Calculated properties

Formula, Symmetry, System, Functional, Remark, Result
AuCu3, #129, -, PBEsol, doubtful: two programs disagree under PBEsol, optical constant n at 589 nm 1.305; optical constant n at 193 nm 1.311
FeV2Si2, #127, -, PBEsol, -, optical constant n at 589 nm 3.037; optical constant n at 193 nm 2.239; extinction coefficient κ (λ = 193 nm) 1.839
GeSiO3, Pm-3m, on the lattice of GeTiO3, PBEsol, doubtful: two programs disagree under PBEsol, optical constant n at 589 nm 2.988
Mn3B, #62, -, r2SCAN, -, optical constant n at 589 nm 2.727; optical constant n at 193 nm 1.480
Hf3Ir2PdGaAl2, #38, -, MS-PBEl, "doubtful: the k-mesh, or the interpolation on it, may be too coarse", optical constant n at 589 nm 3.637
PbGe2Si5, Pmm2, at 8 GPa, LDA, doubtful, optical constant n at 589 nm 5.043; extinction coefficient κ (λ = 589 nm) 0.871
Nb5Mn4Ru, #123, -, PBEsol, doubtful: two programs disagree under PBEsol, optical constant n at 589 nm 4.849; extinction coefficient κ (λ = 589 nm) 4.989
Ni3Sn2Sb, #123, -, r2SCAN, doubtful, optical constant n at 589 nm 3.009
Sr3TiFe2O9, #123, [110] axis strained uniaxially by +1.6%, r2SCAN, -, optical constant n at 589 nm 2.762; optical constant n at 193 nm 1.361
Pd4Au5, #12, -, r2SCAN, doubtful, optical constant n at 589 nm 2.239
GeMg4O5, #139, pressurized to 10 GPa, PBEsol, -, optical constant n at 589 nm 2.089; optical constant n at 193 nm 2.235; extinction coefficient κ (λ = 193 nm) 0.873
CsCl-type TiIr, -, pressurized to 8 GPa, PBEsol, doubtful: two programs disagree under PBEsol, optical constant n at 589 nm 3.349; extinction coefficient κ (λ = 193 nm) 2.406
Ti2Fe2In, P4/mbm, -, PBEsol, doubtful, optical constant n at 589 nm 3.240; optical constant n at 193 nm 1.318; extinction coefficient κ (λ = 193 nm) 2.155
CV2, Pbcn, -, PBEsol, -, optical constant n at 589 nm 3.625; optical constant n at 193 nm 1.830; extinction coefficient κ (λ = 193 nm) 2.946
Zr2Ru6C, #225, -, PBEsol, doubtful: two programs disagree under PBEsol, optical constant n at 589 nm 3.690; extinction coefficient κ (λ = 589 nm) 2.540
Ti3FeRh2, #123, -, r2SCAN, doubtful: two programs disagree under PBEsol, optical constant n at 589 nm 3.860; extinction coefficient κ (λ = 193 nm) 2.567